Simulation summary

| Compound | Method | Calculated minimum direct band gap [eV] | experiment |
|---|---|---|---|
| B3 BeTe | WC | 3.596 | smallest direct gap = 4.1 eV (zinc blende, 300 K, optical reflection) |